Q: What does optB86b-vdW give for Sc6In3PN2 [C2/m, #12] (remark: doubtful: it includes the strain energy of another functional's geometry)?
A: The Sc2InN–Sc2InP mixing energy (R-3m endmembers as reference) is 30.49 meV atom⁻¹.